Calculated properties

Cd₂Re₂O₇ (cadmium rhenium oxide) (Fd-3m, cubic) by vdW-DF2 -> spin moment of Re 0.24 μB